- amorphous InGaZnO<sub>4</sub> (a-InGaZnO<sub>4</sub>), O atom (of a hydroxyl; neighbours Ga at 1.90 Å (which has 4 O), In at 2.25 Å (6 O); H at 0.988 Å; 0.99 Å from the defect) at interstitial H (charge -1; as a hydroxyl; nearest metals Ga at 2.4 Å, In at 2.6 Å, Ga at 2.7 Å, Zn at 2.8 Å and In at 3.3 Å): LAK on r2SCAN geometries (remark: such values missed their lab check; a learned potential made the glass; it may ionize in a larger cell; metals trap two of the electrons, and in HSE06 such forms are almost never as stable as charge +1) ¹⁷O quadrupole coupling C_Q (eQV_zz/h) 6.29 MHz, electric field gradient asymmetry parameter 0.82